First-principles data

oxygen vacancy with an added hydrogen atom near the interface of monoclinic HfO₂(001) deposited on amorphous SiO₂, 0.7 Å inside the m-HfO₂ layer, measured from interface 1 by r²SCAN (remark: one site in one model; includes a wider rearrangement of the stack; its rebonding leaves an atom further out short of a bond; the same calculation in HSE06 missed its lab check) -> (+1/-1) charge transition level above the VBM of monoclinic HfO₂ 3.91 eV